Computed values

## CuAu-ordered In0.5Ga0.5Sb [P-4m2]
PBE+D3(BJ) results
atomic volume: 32 Å³/atom

## Hf4TiSnS12 [P-1], sheet, 2 layers
rev-vdW-DF2 results
E_vac − E_CBM: 6.1 eV